Calculated properties

We ran HSE06 on a substitutional Sb impurity at the C site in 4H-silicon carbide (4H polytype, hexagonal (h) C site, neutral, 1 unpaired electron) (remark: from a small supercell, whose images affect the defect strongly) and found that its on-site force constant of Sb along the softest direction is 27.1 eV/Å², its intermediate principal on-site spring constant k_mid of antimony is 28.0 eV/Å² and its Sb self-force constant along the stiffest principal axis is 28.3 eV/Å².

We ran HSE06 on Sb on B's site in BN (F-43m) (charge +1, 1 unpaired electron) (remark: from a small supercell, whose images affect the defect strongly) and found that its on-site force constant of Sb along the softest direction is 39.4 eV/Å², its intermediate principal on-site spring constant k_mid of antimony is 54.2 eV/Å² and its Sb self-force constant along the stiffest principal axis is 54.2 eV/Å².

When a substitutional Sb impurity at the Al site in B3 aluminium phosphide (neutral) is calculated with r2SCAN, the Sb self-force constant (same in all directions) is 9.0 eV/Å².